First-principles data

## ZrCoAs(013) slab (Pnma, No. 62)
r2SCAN results
work function: 3.85 eV

## Sc₄Te₄Se(101) slab (C2/m, No. 12)
r2SCAN results
work function: 3.90 eV